DFT results

diamond-cubic Ge (Fd-3m), interstitial H, charge -1, no free-carrier scattering, 1e20 defects/cm³ by PBEsol (partly with r²SCAN force constants) + T-matrix and Boltzmann transport (remark: the same calculation in r2SCAN missed its lab check on dopants that give free carriers; from a small supercell, whose images affect the defect strongly; the host's gap nearly or wholly closes in this functional; sensitive to a small gap between the defect's levels) -> lattice contribution to thermal conductivity at room temperature including boundary scattering with L$_b$ = 20 nm 6.17 W/mK, lattice contribution to thermal conductivity at room temperature including boundary scattering with L$_b$ = 100 nm 11.8 W/mK, lattice contribution to thermal conductivity at room temperature including boundary scattering with L$_b$ = 1000 nm 20.7 W/mK
AlN, Zn interstitial, charge state +2, free-carrier scattering neglected, defect concentration 1 × 10²⁰ cm⁻³ by PBEsol (partly with r²SCAN force constants) + T-matrix and Boltzmann transport (remark: the same calculation in r2SCAN missed its lab check on dopants that give free carriers; the defect's scattering is probably a little low) -> in-plane (⊥ c) lattice thermal conductivity at room temperature 113 W/mK, κ$_L$ ∥ c at room temperature 101 W/mK
m-HfO$_2$, H-for-O substitution, O site with CN = 3, H off-center, q = -1, excl. free-carrier scattering, direction-averaged by r²SCAN + T-matrix and Boltzmann transport (remark: this method missed its lab check on dopants that give free carriers; the defect's scattering is probably a little low; the change in the bonds probably reaches beyond the atoms calculated; the host's anharmonic force constants fit less well than usual) -> κ$_{ph}$ (T = 300 K, n$_{def}$ = 1 × 10¹⁷ cm⁻³) 13.0 W/mK, lattice thermal conductivity κ$_L$ (300 K, 1e18 defects/cm³) 13.0 W/mK, k$_L$ (300 K, defect conc. 1e19 cm⁻³) 12.5 W/mK, phonon thermal conductivity at room temperature and a defect density of 1 × 10²⁰ cm⁻³ 9.97 W/mK, k$_L$ (300 K, defect conc. 1e21 cm⁻³) 5.24 W/mK
InP, Au-for-In substitution, defect conc. 1E20/cm³, zero charge, 2 unpaired e⁻ by PBEsol (partly with r²SCAN force constants) + T-matrix and Boltzmann transport (remark: the same calculation in r2SCAN missed its lab check; leaves out scattering by the defect's spin or reorientation; from a small supercell, whose images affect the defect strongly; sensitive to a small gap between the defect's levels) -> lattice contribution to thermal conductivity at room temperature including boundary scattering with L$_b$ = 20 nm 3.04 W/mK, lattice contribution to thermal conductivity at room temperature including boundary scattering with L$_b$ = 100 nm 5.52 W/mK, lattice contribution to thermal conductivity at room temperature including boundary scattering with L$_b$ = 1000 nm 8.51 W/mK